{"compound": "Al3Sc (scandium trialuminide)", "space_group": "Pm-3m", "system": "cadmium diffusing by the vacancy mechanism, Al-site substitutional–vacancy pair, vacancy also on the Al site", "method": "RPBE on r2SCAN geometries", "remark": "not checked against measurements", "solute-vacancy binding energy (positive if they attract) [eV]": 0.03}
{"compound": "H elimination from adsorbed SiH2Cl2 to adsorbed SiHCl2 on Si-terminated IrSi(011) (lattice axes b < a < c) carrying 10.2 F/nm²", "system": "1.57 nm² surface supercell", "method": "rev-vdW-DF2", "remark": "this method missed its lab check on clean surfaces' barriers; the layer has a lower arrangement that the search missed; the surface itself rearranges; counts from the reactant's rearranged layer; the search may have missed a lower arrangement of the layer; may include a further rebuilding of the surface; it binds differently on the clean surface", "energy of the transition state less that on the clean surface, both relative to the gas [eV]": 0.75}